Crystal  Symmetry  Case  Theory  avg. E_bind per interstitial Mg atom [eV]  Average magnesium insertion voltage [V]  Volume expansion upon Mg insertion [%]  Magnesium atoms accommodated per host formula unit  Decomposition energy after filling with magnesium (negative if stable) [meV atom⁻¹]
TiSe2  R-3c  element: Mg  r²SCAN+rVV10  2.08  1.04  1.0  0.070  17